Calculated properties

Compound	Space group	Method	Formation enthalpy [eV/atom]
BiTeSe	C2/m	r2SCAN	-0.28